Computed values

We ran ωB97M-V/SMD//B3LYP-D4 on In–O bond cleavage in InCl$_2$(H$_2$O)-OIn(OH)$_2$(H$_2$O) (a cluster model of In$_2$O$_3$) by HF$_2$⁻ in aqueous solution (3 further explicit waters, etchant at 1 mol/L, a path on which the metal first binds the new group) (remark: this method missed its lab check; includes the metal's uptake of water; the metal may hold too few waters; forms with a further bridge, which can be much lower, were left out) and found that its relative electronic energy of intermediate 3 (bond intact, new non-water group bound to the metal) vs. separated reactants is -126.9 kJ mol⁻¹, its electronic energy of the fourth transition state relative to the separated reactants (In-O breaks and H transfer) is -115.4 kJ/mol and its ΔE$_{elec}$ of the product complex vs. separated reactants is -126.8 kJ mol⁻¹.

We ran ωB97M-V/SMD//B3LYP-D4 on the aqueous cleavage of the Si-P bond of SiF3-PH2 (a cluster model of phosphorus-doped silicon) by HF (3 further explicit waters, etchant at 1 mol/L, associative path) (remark: this method missed its lab check) and found that its electronic energy of INT3 (adduct) relative to the separated reactants is -115.3 kJ mol⁻¹, its electronic energy of the fourth transition state relative to the separated reactants (Si-P breaks and H transfer) is -105.5 kJ/mol and its ΔE$_{elec}$ of the product complex vs. separated reactants is -143.1 kJ mol⁻¹.

When the aqueous reaction SiF$_3$-NHSi(NH$_2$)$_3$ + HF$_2$⁻ (Si–N scission, SiN_x cluster model) (3 further explicit waters, etchant at 1 mol/L, associative path) is calculated with ωB97M-V/SMD//B3LYP-D4 (remark: this method missed its lab check), the electronic energy of INT3 (adduct) relative to the separated reactants is -177.0 kJ mol⁻¹, the electronic energy ΔE of transition state 4 (Si–N bond rupture) referenced to the free reactants is -124.6 kJ mol⁻¹ and the ΔE$_{elec}$ of the product complex vs. separated reactants is -167.1 kJ mol⁻¹.

We ran ωB97M-V/SMD//B3LYP-D4 on the acid-hydrolytic rupture of the Si–N linkage of Si(NH$_2$)$_3$-NH$_2$ (a molecular model of silicon nitride) by H$_3$O⁺ in aqueous media (6 further explicit waters, etchant at 1 mol/L, associative path) (remark: this method missed its lab check) and found that its electronic energy of INT3 (adduct) relative to the separated reactants is -170.7 kJ mol⁻¹, its electronic energy ΔE of transition state 4 (Si–N bond rupture) referenced to the free reactants is -111.6 kJ mol⁻¹ and its ΔE$_{elec}$ of the product complex vs. separated reactants is -233.9 kJ mol⁻¹.

We ran ωB97M-V/SMD//B3LYP-D4 on the aqueous reaction Si(NH$_2$)F$_2$-NHSiH$_3$ + H$_2$PO$_4$⁻ (Si–N scission, SiN_x cluster model) (3 further explicit waters, etchant at 1 mol/L, associative path) (remark: this method missed its lab check) and found that its electronic energy of INT3 (adduct) relative to the separated reactants is -98.6 kJ mol⁻¹, its electronic energy of TS4 relative to separated reactants, 2 H transfers is -89.9 kJ mol⁻¹, its ΔE(INT4, adduct) vs. separated reactants is -142.6 kJ mol⁻¹, its electronic energy ΔE of transition state 5 (Si–N scission) with respect to the free reactants is -98.7 kJ mol⁻¹ and its ΔE$_{elec}$ of the product complex vs. separated reactants is -127.0 kJ mol⁻¹.